Calculated properties

Crystal  Space group  Theory  Result
Ti2PtNiSn2  #160  MACE-MPA-0 (machine-learned potential)  incompressibility 130 GPa
Cu2HgSiS4  #82  PET-MAD-S 1.6 (machine-learned potential)  formation enthalpy -0.5 eV per atom
GaBP2  #115  r²SCAN  C13 69.82 GPa; C33 238.5 GPa; C44 107.4 GPa
Ga4SeS3  P3m1  PBEsol+D3  calculated E_gap 1.2 eV